{"compound": "Ir3RhAs4I4", "system": "sheet", "method": "DFT-PBE", "mean density of states in a window of roughly ±0.4 eV centred on E_F [states/eV per atom]": 0.601}
{"compound": "tetragonal Ca2AuAgSb4", "space_group": "P-4m2", "system": "neutral Au monovacancy, 32-atom cell", "method": "DFT (r2SCAN)", "mean density of states in a window of roughly ±0.4 eV centred on E_F [states/eV per atom]": 0.505}
{"compound": "B1 ZrC", "method": "PBE+rVV10L", "mean density of states in a window of roughly ±0.4 eV centred on E_F [states/eV per atom]": 0.159}
{"compound": "rock-salt HfN", "system": "P-on-N substitution, 1 in 16", "method": "DFT-PBEsol", "mean density of states in a window of roughly ±0.4 eV centred on E_F [states/eV per atom]": 0.301}
{"compound": "MnP-type IrSi", "space_group": "Pnma", "method": "DFT (r2SCAN)", "mean density of states in a window of roughly ±0.4 eV centred on E_F [states/eV per atom]": 0.366}
{"compound": "orthorhombic GeC2Si5", "space_group": "Amm2", "system": "neutral Ge monovacancy, 32-atom cell", "method": "DFT-PBEsol", "remark": "doubtful: the average over energy may be far from the value at the Fermi level itself, and can even change the other way", "mean density of states in a window of roughly ±0.4 eV centred on E_F [states/eV per atom]": 0.175}
{"compound": "hexagonal WTiC2", "space_group": "P-6m2", "system": "neutral Ti-on-W antisite defect, 32-atom cell", "method": "DFT (r2SCAN)", "mean density of states in a window of roughly ±0.4 eV centred on E_F [states/eV per atom]": 0.346}
{"compound": "hexagonal Nb2VN3", "space_group": "P-6m2", "system": "neutral vanadium monovacancy, 24-atom cell", "method": "vdW-DF-C09", "mean density of states in a window of roughly ±0.4 eV centred on E_F [states/eV per atom]": 0.377, "spin polarization near the Fermi level [%]": 19.15, "total magnetic moment per cell [μB]": 1.277, "maximum local spin moment [μB]": 0.403}
{"compound": "TaMoSe2Te2", "space_group": "P3m1", "system": "Bi substituting for Te (next to 3 Mo), under +1.2% of biaxial strain in the (0001) plane, 12.5% Bi", "method": "DFT-PBE", "remark": "doubtful", "mean density of states in a window of roughly ±0.4 eV centred on E_F [states/eV per atom]": 0.562}
{"compound": "rhombohedral FeAl2B6", "space_group": "R-3m", "system": "Ge-on-Al substitution, 12.5% Ge", "method": "DFT-PBE", "mean density of states in a window of roughly ±0.4 eV centred on E_F [states/eV per atom]": 0.217, "spin polarization near the Fermi level [%]": 26.81, "total magnetic moment per cell [μB]": 6.951, "maximum local spin moment [μB]": 1.664}
{"compound": "orthorhombic WMoS4", "space_group": "Cmmm", "method": "DFT-PBEsol", "mean density of states in a window of roughly ±0.4 eV centred on E_F [states/eV per atom]": 0.560}
{"compound": "hexagonal W3Mo2N5", "space_group": "P-6m2", "method": "PBE+U", "mean density of states in a window of roughly ±0.4 eV centred on E_F [states/eV per atom]": 0.534}
{"compound": "tetragonal Ti3NbN4", "space_group": "P4/mmm", "system": "neutral N monovacancy (next to 1 Nb and 5 Ti), 32-atom cell", "method": "DFT-PBE", "mean density of states in a window of roughly ±0.4 eV centred on E_F [states/eV per atom]": 0.456}
{"compound": "rock-salt ScAs", "space_group": "Fm-3m", "system": "neutral F interstitial, 32-atom cell", "method": "DFT (LDA)", "mean density of states in a window of roughly ±0.4 eV centred on E_F [states/eV per atom]": 0.164}
{"compound": "trigonal Sn2Ge3Si7", "space_group": "P3m1", "method": "DFT (r2SCAN)", "mean density of states in a window of roughly ±0.4 eV centred on E_F [states/eV per atom]": 0.088}
{"compound": "orthorhombic Si2CGe", "space_group": "Pmc21", "method": "DFT (r2SCAN)", "mean density of states in a window of roughly ±0.4 eV centred on E_F [states/eV per atom]": 0.070}
{"compound": "orthorhombic ThTiB4", "space_group": "Cmmm", "system": "neutral B monovacancy (site 1 of 3), 24-atom cell", "method": "DFT (r2SCAN)", "mean density of states in a window of roughly ±0.4 eV centred on E_F [states/eV per atom]": 0.356}
{"compound": "AlCu", "space_group": "R-3m", "method": "DFT-PBE", "mean density of states in a window of roughly ±0.4 eV centred on E_F [states/eV per atom]": 0.327}
{"compound": "orthorhombic YbScSi2", "space_group": "Amm2", "system": "Ga-on-Si substitution (8-fold site), under +0.75% of biaxial strain in the (100) plane (on the ordered crystal's own axes), 25% Ga", "method": "PW91", "mean density of states in a window of roughly ±0.4 eV centred on E_F [states/eV per atom]": 1.633}
{"compound": "trigonal In2GaAs2Sb", "space_group": "P3m1", "system": "neutral Sb monovacancy, 24-atom cell", "method": "DFT (r2SCAN)", "mean density of states in a window of roughly ±0.4 eV centred on E_F [states/eV per atom]": 0.148}
{"compound": "hexagonal Ru3Ni", "space_group": "P-6m2", "system": "Fe-on-Ni substitution, under +1% of biaxial strain in the (0001) plane, 1 in 9", "method": "DFT-PBE", "mean density of states in a window of roughly ±0.4 eV centred on E_F [states/eV per atom]": 1.059, "spin polarization near the Fermi level [%]": -4.32, "total magnetic moment per cell [μB]": 3.439, "maximum local spin moment [μB]": 2.615}
{"compound": "orthorhombic Ti2TaNbAl12", "space_group": "Pmmm", "system": "neutral Ti monovacancy, 32-atom cell", "method": "DFT (r2SCAN)", "mean density of states in a window of roughly ±0.4 eV centred on E_F [states/eV per atom]": 0.307}
{"compound": "Sr3Nb2TiO9", "space_group": "P-3m1", "system": "neutral Nb vacancy, 30-atom cell", "method": "DFT-PBEsol", "mean density of states in a window of roughly ±0.4 eV centred on E_F [states/eV per atom]": 0.201}
{"compound": "cubic Fe", "space_group": "Fm-3m", "method": "revPBE", "remark": "doubtful", "mean density of states in a window of roughly ±0.4 eV centred on E_F [states/eV per atom]": 1.623}
{"compound": "tetragonal HfZrNb2O8", "space_group": "I-42m", "method": "DFT (LDA)", "remark": "doubtful", "mean density of states in a window of roughly ±0.4 eV centred on E_F [states/eV per atom]": 0.509}
{"compound": "rhombohedral InBP2", "space_group": "R3m", "system": "Zn-on-In substitution, 1 in 7", "method": "DFT (LDA)", "mean density of states in a window of roughly ±0.4 eV centred on E_F [states/eV per atom]": 0.133}
{"compound": "orthorhombic WHfS4", "space_group": "Imma", "method": "RPBE", "mean density of states in a window of roughly ±0.4 eV centred on E_F [states/eV per atom]": 0.439}
{"compound": "orthorhombic GaAl7", "space_group": "Cmmm", "system": "Si-on-Ga substitution, 1 in 4", "method": "DFT-PBEsol", "mean density of states in a window of roughly ±0.4 eV centred on E_F [states/eV per atom]": 0.384}
{"compound": "trigonal ZrPtS2Se2", "space_group": "P3m1", "system": "Y-on-Zr substitution, 1 in 4", "method": "DFT (LDA)", "mean density of states in a window of roughly ±0.4 eV centred on E_F [states/eV per atom]": 0.202}
{"compound": "delta′-Ti2N", "space_group": "I41/amd", "system": "neutral Ti self-interstitial, 30-atom cell", "method": "WC", "mean density of states in a window of roughly ±0.4 eV centred on E_F [states/eV per atom]": 0.549}
{"compound": "monoclinic Si5C4Ge", "space_group": "Cm", "system": "neutral C monovacancy (site 2 of 2), 30-atom cell", "method": "DFT (r2SCAN)", "mean density of states in a window of roughly ±0.4 eV centred on E_F [states/eV per atom]": 0.098}
{"compound": "tetragonal Hf2ZrTi4N7", "space_group": "I4mm", "system": "Cl-on-N substitution (site 5 of 7), 14.3% Cl", "method": "DFT-PBEsol", "mean density of states in a window of roughly ±0.4 eV centred on E_F [states/eV per atom]": 0.420}